Simulation summary

1. NdBi2O4Br (P4/mmm), point defect Mn_Nd, under the most favorable growth conditions for the defect: r2SCAN with HSE06 band edges (remark: further charges may be stable) formation energy (EF = Eg/2) 1.23 eV
2. BaSi(PO4)2 (C2/m), point defect Nb_Si, under the most favorable growth conditions for the defect: r2SCAN with HSE06 band edges formation energy (EF = Eg/2) 0.98 eV
3. ZnTiF6 (R-3), point defect Al_Ti, under the most favorable growth conditions for the defect: r2SCAN with HSE06 band edges (remark: further charges may be stable) formation energy (EF = Eg/2) 0.42 eV
4. inverse spinel MgGa2O4 (Imma), point defect Fe_Mg, under the most favorable growth conditions for the defect: r2SCAN with HSE06 band edges formation energy (EF = Eg/2) -0.86 eV
5. o-HfO2 (Pca2_1), point defect Cr_Hf, under the most favorable growth conditions for the defect: r2SCAN with HSE06 band edges formation energy (EF = Eg/2) 0.39 eV
6. V2O3(SeO4)2 (C2/c), point defect Mo_V, at the chemical potentials of the host's decomposition phases: r2SCAN with HSE06 band edges formation energy (EF = Eg/2) -0.24 eV
7. NASICON NaSn2(PO4)3 (R-3c), point defect Sb_Sn, under the most favorable growth conditions for the defect: r2SCAN with HSE06 band edges formation energy (EF = Eg/2) 0.13 eV
8. barite-type SrSO4, point defect Ba_Sr, under the most favorable growth conditions for the defect: r2SCAN with HSE06 band edges formation energy (EF = Eg/2) 0.13 eV